Compound; Space group; Functional; Remark; Highest-frequency Γ mode without LO–TO splitting [cm-1]
In2Al2P3Sb; R3m; PET-MAD-S 1.6 (machine-learned potential); without LO-TO splitting; 436
PtAg2Cu3; P-6m2; EAM (force field); without LO-TO splitting; 218
Gd3GaC; Pm-3m, no. 221; PET-OMat-S (machine-learned potential); without LO-TO splitting; 278
ScZr2HgN; P4/mmm; SG4; without LO-TO splitting; 558